According to WC, a Co atom occupying a B lattice site (Co_B) in SrB2PtO6 [R-3] (1 in 8) has a calculated gap between filled and empty levels of 0.296 eV.